Calculated properties

Crystal; Space group; Case; Functional; Remark; Result
Sn3As2Se3Te3; C2/m; -; MACE-MPA-0 (machine-learned potential); -; atomic volume 28.2 Å³ per atom
URuIn5; P4/mmm; -; optB86b-vdW; not the ground state; "near-Fermi-level density of states (DOS, window half-width ≈ 0.2 eV) 1.043 states/eV per atom; spin polarization near EF 44.69 %; maximum spin magnetic moment on a single atom 2.124 μB"
Zr2CoNi; #38; -; DFT (r2SCAN); -; atomic volume 16.3 Å³ per atom
RbLiCuAs; #11; under biaxial strain of +1% in the (001) plane; SevenNet-l3i5 (machine-learned potential); -; "strain energy 0.607 meV per atom; average in-plane stress (tensile positive) 0.370 GPa"
K2CdSiSe4; #121; -; PET-MAD-S 1.6 (machine-learned potential); -; atomic volume 32.2 Å³ per atom
BaSrNi6; #166; under 6 GPa; DFT (r2SCAN); -; calculated band gap 0.00 eV
HfSe3; #63; -; r2SCAN+D3(BJ); -; enthalpy of formation -1.18 eV/atom
Mg2GdAg; #139; -; MACE-MPA-0 (machine-learned potential); -; atomic volume 22.6 Å³ per atom
Ti3MoAl2; Cmmm; +3% biaxial strain in the (100) plane; PET-MAD-S 1.6 (machine-learned potential); -; atomic volume 16.6 Å³ per atom
Mg2Hg2Se3S; #6; -; DFT (PBEsol); -; calculated band gap 0.57 eV
Zr2FeIn3; #194; -; PBEsol+DMFT; not the ground state; calculated band gap 0.00 eV
Pb3O4; P21/c; -; r2SCAN+rVV10; -; "G_Hill 20.11 GPa; modulus of elasticity (Hill average) 49.09 GPa; Poisson's ratio (Voigt–Reuss–Hill average) 0.220"